First-principles data

α-quartz SiO2 in P3221, interstitial Si, net spin 0 μB at charge +4 and 1 μB at charge +3, in a metastable form at charge +3
functional: HSE06
remark: one charge is never the lowest (negative U); an unsure charge correction; such values missed their lab check
lattice relaxation energy in charge state +4, starting from the relaxed structure of charge state +3: 3.48 eV

substitutional Ag atom in the top layer of Pt(111)
functional: rev-vdW-DF2
remark: this method missed its lab check on pure metals
Ag_Pt defect formation energy with chemical potentials from solid Ag and solid Pt: -0.28 eV
segregation energy relative to the equivalent site 4.6 Å below the surface (negative if this site is favored): -0.39 eV

protonolysis channel of the gas-phase Al(CH3)3 + CH3CH(CH3)OH reaction leading to Al(CH3CH(CH3)O)(CH3)2 + CH4
functional: ωB97X-D3(BJ)
ΔS of reaction at 1 bar and 298 K: -24.2 J/(mol K)
zero-point energy correction to the reaction enthalpy: 1.0 kJ mol⁻¹

one N atom replacing one O atom in a-InGaZnO4, charge -1, as a nitride ion, with N bonded to Ga at 1.85 Å, Ga at 1.88 Å, Zn at 1.98 Å, In at 2.28 Å
functional: r²SCAN
remark: a learned potential made the glass
highest defect-mode frequency in the harmonic, fixed-host approximation: 763 cm^-1
Bader charge q_Bader of that N: -1.62 e

β-Si3N4(0001) with surface densities of 6.0 nm⁻² for NH2 and 6.0 nm⁻² for NH, band of the symmetric N-H stretch of hydrogen-bonded NH2 bonded to Hf and Si (one mode per cell) at the reacting site before the step N-HfCl3* + NH3 → N-HfCl2(NH2)* + HCl (earlier: HfCl4 binds at N-H and loses Cl as HCl), slab model with a cell area of 1.5 nm²
functional: rev-vdW-DF2
remark: not checked against measurements
infrared intensity per cell for polarization perpendicular to the surface: 8.9 km/mol

bare Ru(0001) compared with β-Si3N4(0001) terminated by 6.0 OH and 6.0 NH groups per nm², initial uptake of tricarbonyl(trimethylenemethane)ruthenium after the inhibitor butanal (100 Pa; a layer with a one-molecule gap in each cell wherever it stays), at 10 Pa precursor
functional: transition-state theory on optB88-vdW//r2SCAN+rVV10 (no better than guessing on published processes)
remark: r2SCAN+rVV10 missed its lab check on sticking probabilities; first steps on ideal surfaces, not a film's selectivity; the limits are for a further step that takes 1 s or no time; the slab has a lower form; this approach missed its lab check on selectivity; uptake on Ru(0001) is rough; uptake on hydroxylated Si3N4 may be too low
lower bound of log10 of the Ru(0001)-to-hydroxylated-Si3N4 uptake-rate ratio at 250 °C: 7.2
lower bound of log10 of the Ru(0001)-to-hydroxylated-Si3N4 uptake-rate ratio at 350 °C: 6.2
upper-bound log₁₀ uptake-rate ratio, Ru(0001)/hydroxylated Si3N4, at 250 °C: 8.4
upper-bound log₁₀ uptake-rate ratio, Ru(0001)/hydroxylated Si3N4, at 350 °C: 8.3

cubic boron nitride (BN) in F-43m, Ni interstitial, zero net charge
functional: HSE06 (partly with r2SCAN force constants) + T-matrix and Boltzmann transport
remark: the same calculation in r2SCAN missed its lab check
κ_lat(300 K) at a defect concentration of 1×10¹⁷ cm⁻³: 897 W/m·K
lattice thermal conductivity (LTC) with 1 × 10^18 defects/cm^3 at T = 300 K: 847 W/m·K
300 K lattice thermal conductivity at a defect density of 1E19 cm-3: 626 W/m·K
κ_latt(300 K) at a defect concentration of 1×10²⁰ cm⁻³: 228 W/m·K

ferroelectric orthorhombic hafnium(IV) oxide, Ta on the Hf site, total spin moment of 0 μB in the +1 charge state and 1 μB in the 0 charge state
functional: HSE06
(0/+) defect level above the top of the valence band: 4.67 eV
(0/+) defect level below the bottom of the conduction band: 1.41 eV